Computed values

When copper (#225) (compressive loading in the [111] direction, uniaxial stress state) is calculated with DFT-PBEsol, the true compressive stress (at 0.8% compressive strain) is 1.92 GPa, the true compressive stress (at 2% compressive strain) is 4.85 GPa, the true compressive stress (at 4% compressive strain) is 9.91 GPa, the true compressive stress (at 6% compressive strain) is 15.0 GPa, the true compressive stress (at 8% compressive strain) is 19.7 GPa and the true compressive stress (at 10% compressive strain) is 23.9 GPa.
We ran RPBE on nickel monosilicide (#62) (MnP-type cell with c > a > b, compressive load parallel to [010], lateral and shear stresses relaxed) (remark: not well converged with the k-mesh, so an early peak may not be real) and found that its true compressive stress (at 10% compressive strain) is 3.16 GPa, its true compressive stress (at 11% compressive strain) is 3.34 GPa, its true compressive stress (at 11.5% compressive strain) is 3.45 GPa, its true compressive stress (at 12% compressive strain) is 3.54 GPa, its true compressive stress (at 14% compressive strain) is 4.82 GPa and its true compressive stress (at 16% compressive strain) is 6.80 GPa.
When metallic rhodium (#225) (compressive loading in the [111] direction, uniaxial stress state) is calculated with DFT-r2SCAN (remark: run without spin, though a magnetic state lies lower at the highest stress; past the first instability in r2SCAN), the true compressive stress (at 12% compressive strain) is 68.6 GPa, the true compressive stress (at 14% compressive strain) is 75.7 GPa, the true compressive stress (at 15% compressive strain) is 76.1 GPa, the true compressive stress (at 15.5% compressive strain) is 75.9 GPa, the true compressive stress (at 16% compressive strain) is 75.1 GPa and the true compressive stress (at 16.5% compressive strain) is 73.4 GPa.
When ruthenium monoaluminide (#221) (compressive loading in the [111] direction, uniaxial stress state) is calculated with DFT-PBEsol (remark: past the first instability in r2SCAN), the true compressive stress (at 24% compressive strain) is 237.7 GPa, the true compressive stress (at 26% compressive strain) is 285.3 GPa, the true compressive stress (at 28% compressive strain) is 343.8 GPa and the true compressive stress (at 30% compressive strain) is 415.1 GPa.
When Al2O3 (R-3c) (corundum-type structure, in compression along [0001], other stresses relaxed) is calculated with DFT-r2SCAN, the true compressive stress (at 0.8% compressive strain) is 3.73 GPa, the true compressive stress (at 2% compressive strain) is 9.38 GPa, the true compressive stress (at 4% compressive strain) is 18.9 GPa, the true compressive stress (at 6% compressive strain) is 28.5 GPa, the true compressive stress (at 8% compressive strain) is 38.3 GPa and the true compressive stress (at 10% compressive strain) is 48.1 GPa.
We ran RPBE on trisilicon tetranitride (#176) (β-Si3N4 structure, uniaxial compression along [10-10], all other stress components relaxed) and found that its true compressive stress (at 0.8% compressive strain) is 2.48 GPa, its true compressive stress (at 2% compressive strain) is 6.09 GPa, its true compressive stress (at 4% compressive strain) is 11.9 GPa, its true compressive stress (at 6% compressive strain) is 17.2 GPa, its true compressive stress (at 8% compressive strain) is 22.1 GPa and its true compressive stress (at 10% compressive strain) is 26.2 GPa.